Computed values

amorphous Al2O3 film surface with an areal OH density of 7.2/nm², reaction O-H* + HfCl4 → O-HfCl3* + HCl at a full inhibitor layer of acetic acid (bound by AcOH + OH* → C2H3O2* + H2O; 5.4 per nm²), less one molecule per cell,, 1.11 nm² slab cell, gas phase at 10 Pa; transition-state theory on rev-vdW-DF2//r2SCAN+rVV10 (remark: not checked against measurements; one patch of a glass that a learned potential made; the reference layer relaxed to a lower form; the slab has a lower form; with estimated vibrations); log10 of the net rate per site in s⁻¹ at 150 °C, for this reaction in the absence of competing ones: -9.5; log10 of the net rate per site in s⁻¹ at 250 °C, for this reaction in the absence of competing ones: -5.6; log10 of the net rate per site in s⁻¹ at 350 °C, for this reaction in the absence of competing ones: -4.7
amorphous SiO2 with 4.1 OH per nm², reaction O-H* + Ru(tmm)(CO)3 → O-Ru(CO)3(tmm·H)* (Ru(tmm)(CO)3 = tricarbonyl(trimethylenemethane)ruthenium) at a full inhibitor layer of 2,2,6,6-tetramethyl-3,5-heptanedione (enol) (bound by Hthd + OH* → C11H19O2* + H2O; 1.4 per nm²), less one molecule per cell,, 1.45 nm² cell, gas at 10 Pa; transition-state theory on optB88-vdW//r2SCAN+rVV10 (remark: not checked against measurements; one patch of a glass that a learned potential made; the product can fall back, so it assumes a further step that takes 1 s; the slab has a lower form; with estimated vibrations); log10 of the net rate per site in s⁻¹ at 150 °C, for this reaction in the absence of competing ones: -2.0; log10 of the net rate per site in s⁻¹ at 250 °C, for this reaction in the absence of competing ones: -4.2; log10 of the net rate per site in s⁻¹ at 350 °C, for this reaction in the absence of competing ones: -5.8
bare W(110), reaction acetone → C3H5O* + H* (by C-H scission), 1.13 nm² cell, gas at 10 Pa; transition-state theory on optB88-vdW//r2SCAN+rVV10 (remark: r2SCAN+rVV10 missed its lab check on sticking probabilities; the adsorbed molecule has a nearly broken bond); log10 of the net rate per site in s⁻¹ at 150 °C, for this reaction in the absence of competing ones: 4.5; log10 of the net rate per site in s⁻¹ at 250 °C, for this reaction in the absence of competing ones: 4.5; log10 of the net rate per site in s⁻¹ at 350 °C, for this reaction in the absence of competing ones: 4.4; log10 of the net rate per site in s⁻¹ at 450 °C, for this reaction in the absence of competing ones: 4.4
NH2/NH-terminated amorphous Si3N4 (4.3 NH2/nm², 4.3 NH/nm²), reaction [C2H3O2]* + Mo(NMe2)4 → NMe2* + [C2H3O2]Mo(NMe2)3 (Mo(NMe2)4 = tetrakis(dimethylamido)molybdenum) at a full inhibitor layer of acetic acid (bound by AcOH + NH2* → C2H3O2* + NH3; 4.3 per nm²), less one molecule per cell,, 1.16 nm² slab cell, gas phase at 10 Pa; transition-state theory on HSE06-D3(BJ)//r2SCAN+rVV10 (remark: not checked against measurements; an unconfirmed saddle; its edge-sharing tetrahedra may be unusually reactive; one patch of a glass that a learned potential made; the slab has a lower form; with estimated vibrations); log10 of the net rate per site in s⁻¹ at 150 °C, for this reaction in the absence of competing ones: -26.8; log10 of the net rate per site in s⁻¹ at 250 °C, for this reaction in the absence of competing ones: -22.6; log10 of the net rate per site in s⁻¹ at 350 °C, for this reaction in the absence of competing ones: -19.8
amorphous HfO2 film surface with an areal OH density of 6.7/nm², reaction Hf(NMe2)4 → HfC8H24N4(H)* (in which the surface's O-H bond parts, with what it took from the surface in brackets; Hf(NMe2)4 = tetrakis(dimethylamido)hafnium) at a full inhibitor layer of butylphosphonic acid (bound by BuPO3H2 + OH* → PC4H10O3* + H2O; 3.3 per nm²), 1.19 nm² slab cell, gas phase at 10 Pa; transition-state theory on r2SCAN+rVV10 (remark: not checked against measurements; a product has no bond to the surface, and might desorb; an unconfirmed saddle; one patch of a glass that a learned potential made; the product can fall back, so it assumes a further step that takes 1 s; with estimated vibrations); log10 of the net rate per site in s⁻¹ at 150 °C, for this reaction in the absence of competing ones: -24.8; log10 of the net rate per site in s⁻¹ at 250 °C, for this reaction in the absence of competing ones: -24.0; log10 of the net rate per site in s⁻¹ at 350 °C, for this reaction in the absence of competing ones: -23.5
bare Ru(0001) slab, reaction RuO4 → RuO3* + O*, 1.01 nm² slab cell, gas phase at 10 Pa; transition-state theory on rev-vdW-DF2//r2SCAN+rVV10 (remark: this method missed its lab check on sticking probabilities; a higher saddle may lie on the way; a lower, reacted state exists; its electronic state is in doubt; other bonds change too; the path was followed in a higher electronic state); log10 of the net rate per site in s⁻¹ at 150 °C, for this reaction in the absence of competing ones: 4.3; log10 of the net rate per site in s⁻¹ at 250 °C, for this reaction in the absence of competing ones: 4.3; log10 of the net rate per site in s⁻¹ at 350 °C, for this reaction in the absence of competing ones: 4.2; log10 of the net rate per site in s⁻¹ at 450 °C, for this reaction in the absence of competing ones: 4.1
bare TiN(100) surface, reaction [C4H9S]* + TiCl4 → Cl* + [C4H9S]TiCl3 at a full inhibitor layer of butanethiol (bound by BuSH → C4H9S* + ½ H2; 5.6 per nm²), less one molecule per cell,, 1.78 nm² slab cell, gas phase at 10 Pa; transition-state theory on optB88-vdW//r2SCAN+rVV10 (remark: not checked against measurements; from a constrained structure, not a true saddle; its electronic state is in doubt; the reference layer relaxed to a lower form; with estimated vibrations); log10 of the net rate per site in s⁻¹ at 150 °C, for this reaction in the absence of competing ones: -8.9; log10 of the net rate per site in s⁻¹ at 250 °C, for this reaction in the absence of competing ones: -7.4; log10 of the net rate per site in s⁻¹ at 350 °C, for this reaction in the absence of competing ones: -6.4
bare Mo(110) slab, reaction SiH3(NiPr2) → SiH3* + NiPr2* (SiH3(NiPr2) = (diisopropylamino)silane) at a full inhibitor layer of aniline (bound by aniline → C6H6N* + ½ H2; 2.6 per nm²), 1.54 nm² slab cell, gas phase at 10 Pa; transition-state theory on optB88-vdW//r2SCAN+rVV10 (remark: not checked against measurements; from a constrained structure, not a true saddle; the final products' energy is unknown; the inhibitors move aside, over an unknown barrier; with estimated vibrations); log10 of the net rate per site in s⁻¹ at 150 °C, for this reaction in the absence of competing ones: -53.2; log10 of the net rate per site in s⁻¹ at 250 °C, for this reaction in the absence of competing ones: -43.3; log10 of the net rate per site in s⁻¹ at 350 °C, for this reaction in the absence of competing ones: -36.6